1. amorphous-phase InGaZnO₄, Ga atom (neighbours O at 1.79, 1.83, 1.85 and 1.89 Å; nearest metal Ga at 2.90 Å; 4.58 Å from the defect) at an O vacancy holding one H (charge 0; as H on metal; the missing O was bonded to 1 Ga and 2 Zn; nearest metals Zn at 1.8 Å, Ga at 1.9 Å, Zn at 2.0 Å, Zn at 2.7 Å and Zn at 3.3 Å): r2SCAN meta-GGA (remark: a learned potential made the glass; it may ionize in a larger cell; this form is never the stable one in HSE06) s-projected atomic spin population (PAW sphere) 0.007 electrons, p-orbital spin population in the atom's PAW sphere 0.005 electrons, d-orbital spin population in the atom's PAW sphere 0.001 electrons